{"formula": "Ir(111), with a quarter layer of O in fcc hollows (2×2)", "case": "C atom (in CH3Cl2Si; bonded to 3 H and Si) of reacted SiMeCl3 (split into CH3Cl2Si (on Ir and O) and Cl (on Ir)), coverage 0.98 per nm²", "xc": "r2SCAN ΔSCF on r2SCAN+rVV10 geometries", "remark": "not checked against measurements; other products may be lower", "core-level C 1s binding-energy shift (relative to C bonded to 3 H and Si in gaseous SiMeCl3, after adding the adsorbate-free surface's work function) [eV]": -1.46, "initial-state part of the C 1s shift (relative to C bonded to 3 H and Si in gaseous SiMeCl3, after adding the adsorbate-free surface's work function) [eV]": 0.20, "final-state (screening) part of the C 1s shift (relative to C bonded to 3 H and Si in gaseous SiMeCl3, after adding the adsorbate-free surface's work function) [eV]": -1.66}
{"formula": "gas-phase dissociative ionization e⁻ + Zn(acac) → Zn⁺ + acac + 2 e⁻", "case": "acac: acetylacetonato", "xc": "ωB97M-V//ωB97X-D3(BJ)", "remark": "not checked against measurements", "thermochemical threshold Eth(0 K) [eV]": 11.06}